{"compound": "TiSnS4", "space_group": "P-3m1, No. 164", "system": "(0001) biaxial strain, ε = +1.6%", "method": "LDA", "lowest optical phonon frequency at Γ (imaginary shown as negative) [cm⁻¹]": 27.87}
{"compound": "IrCuAl4", "space_group": "I422, No. 97", "method": "PBE", "lowest optical phonon frequency at Γ (imaginary shown as negative) [cm⁻¹]": 125.2}
{"compound": "TiCu", "space_group": "P-6m2, No. 187", "system": "(0001) biaxial strain, ε = -0.8%", "method": "MACE-MPA-0 (machine-learned potential)", "lowest optical phonon frequency at Γ (imaginary shown as negative) [cm⁻¹]": 114.5}
{"compound": "InGaO3", "space_group": "R3c, No. 161", "method": "PBEsol", "lowest optical phonon frequency at Γ (imaginary shown as negative) [cm⁻¹]": 133.2}